Simulation summary

We ran HISS on Cl occupying the oxygen site in underdense a-InGaZnO4 (ρ = 4.75 g cm⁻³) (Fermi level at E_c, reference states 1/2 Cl2 and 1/2 O2, first shell of the O site before defect formation: Ga 1.88 Å, In 2.10 Å, In 2.22 Å, Zn 2.48 Å) (remark: a learned potential made the glass; not checked against measurements; one site in one model; may include the glass's own relaxation) and found that its defect formation energy, q = +1 is 2.27 eV.
We ran transition-state theory on rev-vdW-DF2//r2SCAN+rVV10 on thiophene adsorbed on amorphous Al2O3 surface with an OH density of 7.2 nm⁻² (slab cell with a surface area of 1.11 nm²) (remark: not checked against measurements; includes a surface proton's move; one patch of a glass that a learned potential made; the slab has a lower form) and found that its E_a(molecular desorption, 250 °C) in the Arrhenius rate law is 0.52 eV, its log10 of the first-order rate constant for molecular desorption in s⁻¹ at 150 °C is 9.7, its log10 of the first-order rate constant for molecular desorption in s⁻¹ at 250 °C is 10.9, its log10 of the first-order rate constant for molecular desorption in s⁻¹ at 350 °C is 11.7 and its log10 of the first-order rate constant for molecular desorption in s⁻¹ at 450 °C is 12.3.
We ran rev-vdW-DF2 on an adatom of H on free-standing monolayer SnO (remark: an unsure charge correction; such values missed their lab check) and found that its (1-/2-) double acceptor level above the valence band is 3.97 eV, its (1-/2-) double acceptor level below the conduction band is -0.92 eV and its absolute (-1/-2) transition level (vacuum level = 0) is -1.61 eV.
We ran r2SCAN-D4/SMD//B3LYP-D4 on the aqueous cleavage of the Ti-N bond of Ti(OH)3-NHTi(OH)3 (a cluster model of the oxidised surface of a nitride of Ti) by H2O2 (keeping its O-O bond) (3 further explicit waters, etchant at 1 mol/L, a path on which the metal first binds the new group) (remark: this method missed its lab check; includes the metal's uptake of water; the metal may hold too few waters; forms with a further bridge, which can be much lower, were left out) and found that its complexation free energy at 25 °C (reactant complex minus separated reactants) is -18.3 kJ mol⁻¹, its activation free energy from the separated reactants to the first transition state (Ti–O bond formation) at 25 °C is -10.2 kJ mol⁻¹, its free-energy difference at 25 °C (first intermediate, with the bond intact and a non-water entering group attached to the metal, minus separated reactants) is -23.6 kJ mol⁻¹, its free energy of the hydrogen-transfer transition state TS2 with respect to the isolated reactants at 25 °C is -1.7 kJ mol⁻¹, its ΔG of the second intermediate vs. separated reactants (bond intact, new ligand other than H2O on the metal, 25 °C) is -29.8 kJ mol⁻¹ and its G(INT3) − G(separated reactants) at 25 °C with the bond intact and a new non-water group bound to the metal is -82.2 kJ mol⁻¹.
We ran r²SCAN on N on O's site in amorphous In-Ga-Zn oxide (In:Ga:Zn = 1:1:4) (at an O site originally bonded to Zn at 1.99 Å, Zn at 2.03 Å, Zn at 2.04 Å, Zn at 2.09 Å, Fermi level at the conduction band minimum, against ½N2 and ½O2) (remark: a learned potential made the glass; not checked against measurements, and a related check on crystals missed; a single hole may be bound too weakly; one site in one model) and found that its defect formation energy, q = 0 is 4.47 eV.
We ran r2SCAN with HSE06 band edges on Cl on O's site in α-TeO2 (P41212) (remark: such peaks were too low in GaN; this method missed its lab check on levels) and found that its E_em (radiative h⁺ capture, initial charge -1) is 1.71 eV.
We ran r²SCAN on a free-standing 0.8 nm thick (0001) film of MoP (P-6m2) (5 atomic layers, both faces Mo-terminated, with 5.5 O atoms/nm² adsorbed in an ordered layer on the top face, 300 K, current along [11-20]) (remark: not checked against measurements) and found that its width-normalised ballistic conductance for a chemical potential shift of -0.2 eV is 7.49 G₀/nm, its width-normalised ballistic conductance for a chemical potential shift of -0.1 eV is 7.24 G₀/nm, its width-normalised ballistic conductance for a chemical potential shift of +0.1 eV is 4.21 G₀/nm and its width-normalised ballistic conductance for a chemical potential shift of +0.2 eV is 4.02 G₀/nm.
We ran HSE06 on interstitial O atom in the vicinity of the SiO2/Si3N4 interface (within amorphous Si3N4, 2.4 Å off interface 1, attached to 2 Si in charge state q = 0, to 2 Si in charge state q = -2) (remark: one site in one model; a metastable level; this method missed its lab check; includes rebonding) and found that its ΔQ between the relaxed geometries of charge states 0 and -1 is 5.0 amu^½ Å.
When the ligand-exchange pathway from ScBr3 + Al(CH3)3 to Sc(CH3)Br2 + Al(CH3)2Br in the gas phase is calculated with collision-limit rate theory on r2SCAN-D4//ωB97X-D3(BJ) (remark: not checked against measurements; no saddle was found, and the real rate may be far lower; the pair may be trapped as a complex), the base-10 logarithm of an upper limit to the limiting high-pressure rate constant k_∞ in cm³ molecule⁻¹ s⁻¹ at 100 °C is -14.8, the base-10 logarithm of an upper limit to the limiting high-pressure rate constant k_∞ in cm³ molecule⁻¹ s⁻¹ at 200 °C is -13.3, the base-10 logarithm of an upper limit to the limiting high-pressure rate constant k_∞ in cm³ molecule⁻¹ s⁻¹ at 300 °C is -12.4 and the base-10 logarithm of an upper limit to the limiting high-pressure rate constant k_∞ in cm³ molecule⁻¹ s⁻¹ at 400 °C is -11.7.
We ran HSE06 on interstitial N in a stack of amorphous SiO2 between W(110) electrodes with 1.8 more O per nm² (1.3 Å from the electrode's outer plane at interface 1, 8.8×10¹³ per cm²) (remark: one site in one model; only its sign was checked against measurements) and found that its shift of the metal/oxide barrier for electrons (positive toward higher effective work function) is 0.18 eV.
When the ring opening of Si(OH)2O(SiH2O)2 (a cluster model for strained SiO2) by H3PO4 in water at the Si–O bond of Si(OH)2-O (3 additional explicit H₂O, etchant at 1 mol L⁻¹, associative reaction path) is calculated with ωB97M-V/C-PCM//B3LYP-D4 (remark: this method missed its lab check), the Gibbs free energy of activation ΔG‡ at 25 °C for the greatest climb from the reactants or any previously reached minimum is 81.7 kJ mol⁻¹ and the common logarithm of the transition-state theory (TST) rate per bond per second in 1 molar etchant at 25 °C is -1.5.
When FeB-type HfSi (Pnma) ((101) top surface, current along [010], single crystal with fully diffuse surfaces) is calculated with r2SCAN + a Boltzmann size-effect model (remark: not checked against measurements; its bulk resistivity comes from a calculation that missed its lab check), the film resistivity ρ at t = 5 nm, T = 295 K is 42.5 micro-ohm cm, the film resistivity ρ at t = 10 nm, T = 295 K is 30.5 micro-ohm cm and the film resistivity ρ at t = 20 nm, T = 295 K is 23.8 micro-ohm cm.
When the gas-phase dissociative ionization e⁻ + HfBr(NMe2)2 → Hf(NMe2)2 + Br⁺ + 2 e⁻ is calculated with B2GP-PLYP-D3(BJ)//ωB97X-D3(BJ) (remark: not checked against measurements), the thermodynamic energy threshold E_thr at 0 K is 16.25 eV.
When gaseous La(iPrCp)3 (name: tris(isopropylcyclopentadienyl)lanthanum) is calculated with binary-encounter-Bethe (BEB) theory on Hartree-Fock orbitals with an ωB97M-V threshold (remark: not checked against measurements; its ionization threshold is unsure; Hartree-Fock's electronic state may differ from DFT's), the total electron-impact ionization cross section at 8 eV is 0.216 Å², the total electron-impact ionization cross section at 10 eV is 2.47 Å², the total electron-impact ionization cross section at 12 eV is 5.05 Å², the total electron-impact ionization cross section at 15 eV is 10.2 Å², the total electron-impact ionization cross section at 20 eV is 22.4 Å² and the total electron-impact ionization cross section at 30 eV is 41.0 Å².
When B(i) diffusion in GaP (path: the lowest for long-range travel, charge +1) is calculated with r²SCAN (remark: not checked against measurements), the minimum eigenvalue of ΔP_ij = P_ij(saddle) − ⟨P_ij(ground state)⟩, averaged over orientations, P being the elastic dipole tensor (positive for expansion) is -6.0 eV, the ΔP_2 (ΔP_1 ≤ ΔP_2 ≤ ΔP_3), principal values of the saddle-point elastic dipole minus the orientation-averaged ground-state dipole, positive = expansive is -2.0 eV and the highest principal value of the activation elastic dipole tensor (saddle point minus orientation-averaged ground state, positive for expansion) is 0.3 eV.
We ran rev-vdW-DF2//r2SCAN+rVV10 on the reaction Mo(PhEt)2 → C16H19Mo* + H* (by C-H scission; Mo(PhEt)2 = bis(ethylbenzene)molybdenum) at a full inhibitor layer of aniline (bound by aniline → C6H6N* + ½ H2; 2.6 per nm²) on bare Mo(110) (1.54 nm² cell) (remark: not checked against measurements; a spectator ligand has slipped on or left its metal; an unconfirmed saddle; the inhibitors move aside, over an unknown barrier) and found that its activation barrier from the adsorbed state is 2.81 eV.
We ran ωB97M(2)//PBE0-D3(BJ) on the gas-phase reaction In(iPr)3 → InH(iPr)2 + propene (remark: not checked against measurements) and found that its ΔH‡_298K for a single step is 139.2 kJ mol⁻¹.
We ran rev-vdW-DF2 on SiN(C(CH3)(NCH3))(CH3)* + H* formation from SiHN(C(CH3)(NCH3))(CH3)* on (111)-oriented, Ni/Si-terminated NiSi (remark: this method missed its lab check; the surface itself rearranges) and found that its activation energy from the adsorbed reactant is 0.08 eV.
When the reaction O-H* + Hf(OtBu)4 → O-Hf(OtBu)3* + tBuOH (Hf(OtBu)4 = tetrakis(tert-butoxo)hafnium) at a full inhibitor layer of butanethiol (bound by BuSH + OH* → C4H9S* + H2O; 3.3 per nm²), less one molecule per cell, on amorphous HfO2 surface with an OH density of 6.7 nm⁻² (slab cell with a surface area of 1.19 nm²) is calculated with r2SCAN+rVV10 (remark: not checked against measurements; one patch of a glass that a learned potential made; the separated products may be too high), the reaction energy from the separated reactants to the separated products is -0.67 eV.
We ran r²SCAN on an In atom (bonded to 5 O and 1 H; to 5 O without the defect; 2.39 Å from the defect) at interstitial H (charge -1; as H on metal; nearest metals Zn at 1.7 Å, Zn at 1.8 Å, In at 2.4 Å, In at 3.2 Å and Ga at 3.2 Å) in amorphous In-Ga-Zn-O (In:Ga:Zn = 4:2:3) (remark: not checked against measurements; a learned potential made the glass; usually not the lowest form at this charge; includes a lasting rearrangement of the glass; without the cell's charged background, about 0.2 eV higher per unit of positive charge; with the core hole its sign may differ) and found that its In 1s binding energy shift in the initial-state approximation, relative to the In mean in the pristine film is 0.03 eV and its ΔE_B(In 1s, initial state) with respect to the same site in the defect-free cell is -0.37 eV.
When an O atom (bonded to 3 In and 1 Zn; 2.67 Å from the defect) at interstitial H (charge -1; as H on metal; nearest metals In at 1.8 Å, In at 2.1 Å, In at 2.7 Å, Zn at 3.1 Å and Zn at 3.4 Å) in non-crystalline In-Zn oxide of metal composition In:Zn = 2:1 is calculated with r²SCAN (remark: such values missed their lab check; a learned potential made the glass; usually not the lowest form at this charge), the oxygen-17 quadrupolar coupling C_Q is 2.90 MHz and the quadrupole asymmetry parameter η is 0.88.
We ran r²SCAN on an extra In atom in amorphous Si4O5N2 (charge +3, mean over cells' lowest sites) (remark: a learned potential made the glass) and found that its net Bader charge of In is 1.72 e and its total magnetisation is 0 Bohr magnetons.
We ran r²SCAN on the Σ97 (978)[11-2] symmetric tilt grain boundary in bcc W (remark: this method missed its lab check) and found that its interfacial energy of the grain boundary is 2.746 J m⁻² and its V_xs/A is 0.31 Å.
When wurtzite AlN alloyed with Zn and Ti at 16.7% and 16.7% of the cation sites, respectively ((0001) epitaxial film, 0% biaxial strain, alloy modeled by one Al32Zn8Ti8N48 SQS) is calculated with r²SCAN (remark: not checked against measurements), the open-circuit longitudinal sound velocity along the c axis is 9.10 km/s.